Formula; Space group; Case; Method; Remark; Result
cubic AgCuAl6; Fm-3m; -; SCAN; doubtful; density of states within about 0.2 eV of the Fermi level 0.403 states/eV per atom
tetragonal PtPdSi; P4/nmm; -; DFT (PBEsol); -; "elastic constant C33 397.0 GPa; elastic constant C44 33.40 GPa; Drude plasma energy (mean over directions) 3.395 eV; Drude plasma energy (in the basal plane) 3.568 eV; Drude plasma energy (along c) 3.020 eV; resistivity times mean free path, ρλ (mean over directions) 33.62 10⁻¹⁶ Ω m²"
tetragonal TiNbMoAl; P4mm; -; r2SCAN meta-GGA; -; resistivity at 300 K 30.2 μΩ cm
orthorhombic TaW3Mo4; Pmmm; (100)-plane biaxial strain: -1.5%; HISS; -; computed band gap 0.00 eV
monoclinic Zn5NiV4O16; C2/m; -; LDA+U; -; largest spin moment on one atom 1.692 μB
tetragonal AgMg2GaTe4; I-42m; -; r2SCAN meta-GGA; -; volume 32.3 Å³ per atom
Cs2Li4BiSb; Pmm2; -; r2SCAN+D4; -; computed smallest direct gap 1.004 eV
cubic ZrFeIrIn; F-43m; fixed TiFeIrIn cell; SOGGA; -; "density of states within about 0.2 eV of the Fermi level 0.183 states/eV per atom; mean Fermi velocity 2.759 10⁵ m/s; largest spin moment on one atom 0.000 μB"